Simulation summary

| formula | method | remark | result |
|---|---|---|---|
| amorphous Si oxynitride with 85% N | r2SCAN+rVV10 | a learned potential made the glass | harmonic heat capacity (500 K) 0.956 J/(g K); harmonic heat capacity (600 K) 1.03 J/(g K) |
| amorphous 35.1Ta2O5·28.4TiO2·27GeO2·9.5HfO2 | r2SCAN+rVV10 | a learned potential made the glass | harmonic heat capacity (100 K) 0.148 J/(g K); harmonic heat capacity (150 K) 0.220 J/(g K); harmonic heat capacity (200 K) 0.277 J/(g K); harmonic heat capacity (250 K) 0.320 J/(g K); harmonic heat capacity (300 K) 0.353 J/(g K); harmonic heat capacity (400 K) 0.397 J/(g K) |
| amorphous Fe76B14Co10 | DFT-r2SCAN | a learned potential made the glass; some cells are partly ordered | harmonic heat capacity (100 K) 0.237 J/(g K); harmonic heat capacity (150 K) 0.332 J/(g K); harmonic heat capacity (200 K) 0.387 J/(g K); harmonic heat capacity (250 K) 0.420 J/(g K); harmonic heat capacity (300 K) 0.441 J/(g K); harmonic heat capacity (400 K) 0.464 J/(g K) |
| amorphous Fe42Co31Mo15Ta12 | DFT-r2SCAN | a learned potential made the glass; some cells are partly ordered | harmonic heat capacity (500 K) 0.310 J/(g K); harmonic heat capacity (600 K) 0.313 J/(g K) |